Computed values

compound & case & theory & remark & E_CBM − ε(+1/-1), each charge state in its own ground-state site [eV] \\
\hline
H_i in amorphous InGaZnO4 with a low mass density of 5.53 g/cm³ & mean over samples & HSE06 (relaxed in HSE06) & a learned potential made the glass; not checked against measurements; the RPA puts such levels lower in energy; some of its traps are shallow in r2SCAN, and may ionise in a larger cell & -0.33 \\